DFT results

At the PBEsol on r²SCAN geometries level, vacancy-mediated migration of Ag in diniobium nitride (P3̄1m) (substitutional on the Nb site, paired with V_Nb) (remark: the same calculation in r2SCAN missed its lab check) shows an activation energy of diffusion at a fixed vacancy concentration of 3.04 eV.
At the r²SCAN+rVV10 level, MoO2Cl2 adsorbed on a-InGaZnO₄ (6.9 OH/nm²) (slab cell with a surface area of 1.16 nm²) (remark: one patch of a glass that a learned potential made; the adsorbed molecule has a nearly broken bond; the slab has a lower form) shows a change in the cell's dipole moment on adsorption (positive if its positive end points outward) of -0.33 e Å, a zero-point correction to the adsorption energy of 0.07 eV and a harmonic entropy of adsorption (250 °C, 1 bar) of -217 J/(mol K).
According to rev-vdW-DF2, Si in place of one Mo atom 0.1 Å below the Mo/Si-terminated tetragonal MoSi2(110) surface (remark: this method missed its lab check on pure metals) has a substitution energy (Si taken from solid Si, Mo returned to solid Mo) of 1.47 eV and a segregation energy (from the like site 4.6 Å deep, negative if this site is favored) of -2.94 eV.
According to rev-vdW-DF2, the As_Mo defect 2.5 Å below the Mo(111) surface has a height of As above the clean surface's top atoms of -2.56 Å, a displacement of As from the lattice site of 0.11 Å, a distance from As to the nearest Mo of 2.48 Å, a Bader charge of As of -0.58 e and a largest displacement of a host atom of 0.08 Å.
At the optB88-vdW//rev-vdW-DF2 level, the reaction CH3NC* → CH2NC* + H* on Sc/Si-terminated ScSi(010) (axes c < a < b) (remark: the same calculation in rev-vdW-DF2 missed its lab check) shows an activation barrier from the adsorbed reactant of 1.02 eV.
At the r²SCAN+rVV10 level, HfO₂ (polar orthorhombic, No. 29) doped with Gd and Nb on 6.25% and 6.25% of the cation sites respectively (cell and ions relaxed to zero stress, single Hf₂₈Gd₂Nb₂O₆₄ SQS cell) (remark: not checked against measurements) shows a Hill bulk modulus of 219 GPa and a Hill shear modulus of 114 GPa.
At the r2SCAN level, a Zn atom (bonded to 3 O; 3.43 Å from the defect) at interstitial H (charge -1; as H on metal; nearest metals Zn at 1.7 Å, Zn at 1.8 Å, Zn at 2.6 Å, Zn at 3.3 Å and Zn at 3.3 Å) in amorphous gallium-zinc oxide (1:5 Ga:Zn) (remark: not checked against measurements; a learned potential made the glass; usually not the lowest form at this charge; without the cell's charged background, about 0.2 eV higher per unit of positive charge; with the core hole its sign may differ) shows an initial-state Zn 1s binding-energy shift (relative to its element's mean in the defect-free film) of 0.74 eV and an initial-state Zn 1s binding-energy shift (relative to the same atom without the defect) of 0.09 eV.
According to transition-state theory on ωB97M(2)//PBE0-D3(BJ), the gas-phase reaction InH2(tBu) → InH3 + Me2C=CH2 (remark: not checked against measurements) has a log10 of the high-pressure rate constant in s⁻¹ (200 °C) of -4.5, a log10 of the high-pressure rate constant in s⁻¹ (300 °C) of -1.5 and a log10 of the high-pressure rate constant in s⁻¹ (400 °C) of 0.6.
According to PBE0-D3(BJ), the gas-phase reaction GaF3 + H2O → GaF2(OH) + HF (remark: not checked against measurements; the saddle lies below the separated products; the reactants first form a complex; the barrier from the reactants' complex may be much higher) has an activation enthalpy at 298 K (one step, from separated reactants) of -36.0 kJ/mol and an activation entropy at 298 K and 1 bar (one step, from separated reactants) of -137 J/(mol K).
According to HSE06 (relaxed in HSE06) + transition-state theory with r²SCAN prefactors, oxygen vacancy in amorphous In–Ga–Zn–O (In:Ga:Zn = 5:1:6) (number of atoms: 162, sample index: 7) (remark: a learned potential made the glass; not checked against measurements; the highest saddle's energy is only estimated; corrected for the glass's own relaxation) has a log10 of the defect's diffusivity in cm²/s (charge +2, at 100 °C) of -19.0, a log10 of the defect's diffusivity in cm²/s (charge +2, at 200 °C) of -15.3, a log10 of the defect's diffusivity in cm²/s (charge +2, at 300 °C) of -12.9 and a log10 of the defect's diffusivity in cm²/s (charge +2, at 400 °C) of -11.2.
At the r²SCAN on r²SCAN+rVV10 geometries level, a surface Cu atom (bonded to 9 Cu, and to 2 F of the adsorbate; 0.1 Å above the adsorbate-free surface's top heavy atom) beside reacted F2 (split into 2 × F (on Cu)) on adsorbate-free Cu(111) (adsorbed at a surface density of 1.14 × 10¹⁴ per cm²) (remark: other products may be lower) shows a Bader charge of Cu (ground state) of 0.32 e and a Bader charge of Cu (with the core hole, counting its charge) of 0.82 e.
At the r2SCAN level, a Fᵢ center in germanium (at the measured lattice, charge +1, C2 symmetry) shows a mean distance from F to 2 Ge neighbours (for the defect's F, 64-site cell, one k-point) of 1.905 Å and a net spin moment of 0 μB.